Simulation summary

Within ωB97M-V/SMD//B3LYP-D4 with no outer waters, aqueous [Sn(C2H3O2)(OH)(H2O)] (distorted trigonal pyramidal, singlet, ligand bound by 1 carboxyl O; ligand, in any protonation state: acetate) is found to have a Wiberg bond index between Sn and the carboxyl O of the ligand of 0.43, a tin–hydroxo Wiberg bond order (WBO) of 0.68 and a Wiberg bond index between tin and the aqua ligand of 0.34.